- amorphous In-Zn oxide (In:Zn = 1:1), O atom (bonded to 3 In and 1 Zn; 3.45 Å from the defect) at an O vacancy (charge +2; the missing O was bonded to 2 In and 2 Zn; nearest metals In at 2.2 Å, Zn at 2.3 Å, Zn at 2.5 Å, In at 2.7 Å and Zn at 2.9 Å): HSE06 on r2SCAN geometries (remark: such values missed their lab check; a learned potential made the glass; includes a lasting rearrangement of the glass) ¹⁷O quadrupolar coupling constant C_Q -1.06 MHz